Simulation summary

| compound | space group | theory | result |
|---|---|---|---|
| Au₇Ga₅ | P1̄, #2 | r2SCAN | heat of formation -0.11 eV per atom |
| CaUPd6 | P4/mmm | r2SCAN | heat of formation -0.66 eV per atom |
| BaLu2F8 | C2/m | r2SCAN | energy above the convex hull 0.0 meV/atom; cohesive energy 5.99 eV per atom; calculated density 7.15 g/cc |
| PdIrBr₆ | C2/m, #12 | HSE06 | calculated bandgap energy 0.49 eV |
| BaAg₂BS₄ | I4̄2m, #121 | r2SCAN | ρλ product along the least favorable axis 31.8 ×10⁻¹⁶ Ω m² |
| Cs2PbBr3F | Immm | r2SCAN+rVV10 shifted to the HSE06 gap | refractive index extrapolated to infinite wavelength 1.83; clamped-ion dielectric permittivity ε(∞) 3.36; refractive index n (λ = 589 nm) 1.90; static electronic birefringence 0.217; birefringence at 589 nm 0.292; Abbe number Vd 15 |
| BSe | R-3m | r2SCAN+rVV10 shifted to the HSE06 gap | refractive index extrapolated to infinite wavelength 2.59; clamped-ion dielectric permittivity ε(∞) 6.72; refractive index n (λ = 589 nm) 2.71; static electronic birefringence 0.454; birefringence at 589 nm 0.511; Abbe number Vd 19 |
| Sc6GaP2Se3 | C2/m | r2SCAN | ε2^inter(0.5 eV) 25; ε2^inter(0.75 eV) 14; ε2^inter(1 eV) 16; ε2^inter(1.25 eV) 15; ε2^inter(1.5 eV) 12; ε2^inter(2 eV) 9.0 |
| CsICl2 | R-3m | r2SCAN+rVV10 | electron band mass 1.90 m_0 |
| Tl₈NpS₆ | R3̄, #148 | r2SCAN+rVV10 | hole eff. mass (ab plane) 1.1 m_0; c-axis hole effective mass 5.6 m_0 |
| Tl2InCrCl6 | R-3 | r2SCAN+U+rVV10 | hole eff. mass (ab plane) 1.1 m_0; c-axis hole effective mass 1.3 m_0 |
| BiAuS₂ | R3̄m, #166 | r2SCAN+rVV10 | energy offset between the first and second valence bands 0.87 eV |
| Sc2Ir3Si4 | Cmce | r2SCAN | heat of formation -0.98 eV per atom |
| Y₂CoNiAl₄ | Amm2, #38 | r2SCAN | electronic density of states at the Fermi level N(EF) 0.61 per eV per atom |
| YTh₃P₄ | Pm3̄m, #221 | r2SCAN | calculated bandgap energy 0.00 eV |
| LaBiO₃ | P2₁/c, #14 | r2SCAN | hole effective mass along the b axis 1.6 m_0; hole effective mass along a direction 12° from [101] 3.7 m_0; hole effective mass along a direction 7° from [101̄] 9.1 m_0 |